The reaction SiH2(NEt2)2 → SiH(NEt2)2* + H* (SiH2(NEt2)2 = bis(diethylamino)silane) at a full inhibitor layer of butanethiol (bound by BuSH → C4H9S* + ½ H2; 6.1 per nm²) on clean Cu(111) surface (1.48 nm² periodic slab model) was studied in optB88-vdW//r²SCAN+rVV10 (remark: not checked against measurements; a surface atom is drawn up, over an unknown barrier; from a constrained structure, not a true saddle; its electronic state is in doubt), where its apparent barrier (transition state vs. separated reactants) equals 2.79 eV, its activation barrier from the adsorbed state equals 3.49 eV and its transition-state energy difference between the inhibited and uninhibited surfaces (inhibited − uninhibited, each at its best site) equals 3.87 eV.

The reaction [C2H5O]* + Hf(MeCp)2Me(OMe) → Me* + [C2H5O]Hf(MeCp)2(OMe) (Hf(MeCp)2Me(OMe) = methoxo(methyl)bis(methylcyclopentadienyl)hafnium) at a full inhibitor layer of ethanol (bound by EtOH + OH* → C2H5O* + H2O; 5.9 per nm²), less one molecule per cell, on a-HfO2 (6.7 OH/nm²) (1.19 nm² periodic slab model) was studied in optB88-vdW//r²SCAN+rVV10 (remark: not checked against measurements; from a constrained structure, not a true saddle; one patch of a glass that a learned potential made), where its apparent barrier (transition state vs. separated reactants) equals 1.68 eV and its activation barrier from the adsorbed state equals 2.92 eV.